Calculated properties

Task: estimate the r2SCAN with HSE06 band edges result for Zn at an interstitial site (Zn_i) in tetragonal GeSi3 in P-4m2 (ordered alloy) (remark: a lower state may be missing; this method missed its lab check).
Answer: transition level above valence band (+1/0) 0.46 eV and transition level below conduction band (+1/0) 0.46 eV

Q: What does rev-vdW-DF2 give for an adatom of H on free-standing monolayer MoS2 (2H) under 4% biaxial tension (remark: a shallow level, mostly set by the cell's size; depends on the cell's size; such values missed their lab check)?
A: The transition level above valence band (+1/0) is 0.51 eV, the transition level below conduction band (+1/0) is 0.39 eV and the transition level relative to the vacuum level (+1/0) is -5.43 eV.

Q: What does r2SCAN+rVV10 with HSE06 band edges give for an Y atom occupying a Mo lattice site (YMo) in 2H-molybdenum(IV) selenide (remark: the carriers may be the host's own; less sure for a partly filled d or f shell; this method missed its lab check)?
A: The transition level above valence band (0/-1) is 0.34 eV, the transition level below conduction band (0/-1) is 1.05 eV, the transition level above valence band (-1/-2) is 0.77 eV and the transition level below conduction band (-1/-2) is 0.63 eV.

Task: estimate the HSE06 result for a P atom occupying a Si lattice site next to an O atom occupying a C lattice site (PSi–OC) in zincblende carborundum (most stable geometry for each charge state) (remark: the pair may not be bound; not checked against measurements).
Answer: transition level above valence band (+2/+1) 1.02 eV, pressure coefficient of the transition level's height above the valence band (+2/+1) 6 meV/GPa and pressure coefficient of the transition level's depth below the conduction band (+2/+1) -8 meV/GPa

Q: What does r2SCAN+rVV10 give for Sn_Bi point defect in suspended monolayer BiOCl (remark: one charge is never the lowest in HSE06 (negative U); such values missed their lab check)?
A: The transition level above valence band (+1/0) is 1.91 eV, the transition level below conduction band (+1/0) is 1.28 eV, the transition level relative to the vacuum level (+1/0) is -5.80 eV, the transition level above valence band (0/-1) is 1.58 eV, the transition level below conduction band (0/-1) is 1.61 eV and the transition level relative to the vacuum level (0/-1) is -6.13 eV.

Q: What does DD-RSH-CAM give for Bi on Y's site in cubic Y2O3 in Ia-3 (on the 8a site with 6 O neighbours at a mean 2.28 Å) (remark: spin-orbit coupling matters here, and is left out; the host's gap may be too wide)?
A: The transition level above valence band (+2/0) is 2.92 eV, the transition level below conduction band (+2/0) is 4.16 eV, the transition level above valence band (0/-2) is 5.68 eV and the transition level below conduction band (0/-2) is 1.41 eV.

Q: What does DD-r2SCAN give for an O-site vacancy next to a Mg atom occupying a Zr lattice site (VO–MgZr) in m-zirconium(IV) oxide (most stable geometry for each charge state) (remark: a doubtful electronic state; not checked against measurements)?
A: The transition level above valence band (0/-1) is 4.68 eV, the pressure coefficient of the transition level's height above the valence band (0/-1) is 6 meV/GPa and the pressure coefficient of the transition level's depth below the conduction band (0/-1) is -4 meV/GPa.

Q: What does DD-RSH-CAM + a hydrogenic model with r2SCAN's band mass give for H at an interstitial site (H_i) in bixbyite diindium trioxide in Ia-3 (remark: a lower state may be missing; the host's gap may be too wide; this method missed its lab check)?
A: The transition level above valence band (+1/0) is 3.65 eV and the transition level below conduction band (+1/0) is 0.03 eV.

Q: What does HSE06 give for Ir on Al's site in alpha-Al2O3 in R-3c (net spin 1 μB at charge -3 and 0 μB at charge -4) (remark: one charge is never the lowest (negative U); an unsure charge correction)?
A: The transition level above valence band (-3/-4) is 6.42 eV and the transition level below conduction band (-3/-4) is 1.69 eV.

Task: estimate the DD-RSH-CAM result for Zn on W's site in 2H-WSe2 in P63/mmc.
Answer: transition level above valence band (0/-1) 0.34 eV, transition level below conduction band (0/-1) 1.17 eV, transition level above valence band (-1/-2) 1.12 eV and transition level below conduction band (-1/-2) 0.38 eV

Q: What does r²SCAN give for a N-site vacancy next to a Sn atom occupying a Ga lattice site (VN–SnGa) in wurtzite gallium mononitride in P63mc (spin magnetic moments of 0 and 1 μB in charge states +2 and +1, respectively) (remark: this method missed its lab check)?
A: The transition level above valence band (+2/+1) is 1.85 eV and the transition level below conduction band (+2/+1) is 0.52 eV.

Task: estimate the dielectric-dependent range-separated hybrid r2SCAN result for Ir-for-Mo substitution in a freestanding 2H-phase MoTe2 monolayer (remark: such values missed their lab check).
Answer: transition level above valence band (+1/0) 0.66 eV, transition level below conduction band (+1/0) 1.24 eV, transition level relative to the vacuum level (+1/0) -4.74 eV, transition level above valence band (0/-1) 1.42 eV, transition level below conduction band (0/-1) 0.48 eV and transition level relative to the vacuum level (0/-1) -3.98 eV

Q: What does r²SCAN give for interstitial H next to interstitial H in monoclinic HfO2 in P21/c (in its lowest form at each charge) (remark: the pair may not be bound; not checked against measurements)?
A: The transition level above valence band (+2/0) is 2.62 eV, the pressure coefficient of the transition level's height above the valence band (+2/0) is 11 meV/GPa and the pressure coefficient of the transition level's depth below the conduction band (+2/0) is -5 meV/GPa.

Task: estimate the r2SCAN with HSE06 band edges + a polaron self-interaction correction result for interstitial Na in B-Ta2O5 in C2/c (remark: a lower state may be missing; the host's gap is unsure).
Answer: transition level above valence band (+1/0) 4.53 eV and transition level below conduction band (+1/0) 0.21 eV

Q: What does HSE06 give for a Ru atom occupying a Li lattice site (RuLi) in trigonal lithium metaniobate (remark: less sure for a partly filled d or f shell; the host's gap is unsure)?
A: The transition level above valence band (+2/+1) is 3.09 eV and the transition level below conduction band (+2/+1) is 2.14 eV.

Q: What does r2SCAN with HSE06 band edges give for a Ru atom occupying a Sr lattice site (RuSr) in tausonite (strontium titanium trioxide) (remark: less sure for a partly filled d or f shell; a charge may not be stable; the host's gap is unsure)?
A: The transition level above valence band (+4/+3) is 0.88 eV, the transition level below conduction band (+4/+3) is 2.45 eV, the transition level above valence band (+3/+2) is 1.11 eV, the transition level below conduction band (+3/+2) is 2.22 eV, the transition level above valence band (0/-2) is 3.18 eV and the transition level below conduction band (0/-2) is 0.15 eV.

Q: What does r2SCAN+rVV10 give for an adatom of F on free-standing monolayer 1T-ZrSe2 (remark: a shallow level, mostly set by the cell's size; depends on the cell's size; such values missed their lab check)?
A: The transition level above valence band (0/-1) is 0.16 eV, the transition level below conduction band (0/-1) is 0.69 eV and the transition level relative to the vacuum level (0/-1) is -5.83 eV.

Q: What does HSE06 give for C on In's site in zinc-blende InP in F-43m (remark: this method missed its lab check)?
A: The transition level above valence band (+1/0) is 1.03 eV and the transition level below conduction band (+1/0) is 0.39 eV.

Q: What does DD-RSH-CAM give for As at an interstitial site (As_i) in c-boron nitride (remark: a lower state may be missing; not converged with the cell's size; the guest may have taken a host atom's site; this method missed its lab check)?
A: The transition level above valence band (+3/+1) is 1.94 eV, the transition level below conduction band (+3/+1) is 4.60 eV, the transition level above valence band (+1/0) is 3.31 eV, the transition level below conduction band (+1/0) is 3.23 eV, the transition level above valence band (0/-1) is 3.59 eV and the transition level below conduction band (0/-1) is 2.95 eV.

Q: What does r2SCAN+rVV10 with spin–orbit coupling give for Bi_Se point defect in suspended monolayer InSe (remark: such values missed their lab check)?
A: The transition level above valence band (+1/0) is -0.06 eV, the transition level below conduction band (+1/0) is 2.11 eV, the transition level relative to the vacuum level (+1/0) is -6.30 eV, the transition level above valence band (0/-1) is 0.95 eV, the transition level below conduction band (0/-1) is 1.10 eV and the transition level relative to the vacuum level (0/-1) is -5.29 eV.

Q: What does r2SCAN with HSE06 band edges give for a Re atom occupying a La lattice site (ReLa) in hexagonal lanthanum sesquioxide (remark: spin-orbit coupling matters here, and is left out; less sure for a partly filled d or f shell; r2SCAN misplaces the host's 4f levels; the host's gap may be too narrow)?
A: The transition level above valence band (+4/+3) is 1.76 eV, the transition level below conduction band (+4/+3) is 3.52 eV, the transition level above valence band (+3/+2) is 2.40 eV, the transition level below conduction band (+3/+2) is 2.88 eV, the transition level above valence band (+2/0) is 3.13 eV and the transition level below conduction band (+2/0) is 2.16 eV.

Task: estimate the HSE06 result for the V_Se–V_Se vacancy pair (adjacent sites, same plane) in free-standing puckered ML SnSe (remark: an unsure charge correction; a charge is only barely stable; such values missed their lab check).
Answer: transition level above valence band (+2/+1) 0.42 eV, transition level below conduction band (+2/+1) 1.18 eV and transition level relative to the vacuum level (+2/+1) -4.35 eV

Task: estimate the r2SCAN with HSE06 band edges result for interstitial Mo in α-AlF3 in R-3c (remark: a lower state may be missing; less sure for a partly filled d or f shell; an unsure finite-size correction; the host's gap may be too narrow).
Answer: transition level above valence band (+3/+2) 4.25 eV, transition level below conduction band (+3/+2) 6.27 eV, transition level above valence band (+2/+1) 6.37 eV and transition level below conduction band (+2/+1) 4.14 eV

Task: estimate the r2SCAN+rVV10 with spin–orbit coupling result for an adatom of Ag on free-standing monolayer 2H-WS2 (remark: such values missed their lab check).
Answer: transition level above valence band (+1/0) 0.71 eV, transition level below conduction band (+1/0) 1.00 eV, transition level relative to the vacuum level (+1/0) -5.02 eV, transition level above valence band (0/-1) 2.00 eV, transition level below conduction band (0/-1) -0.29 eV and transition level relative to the vacuum level (0/-1) -3.72 eV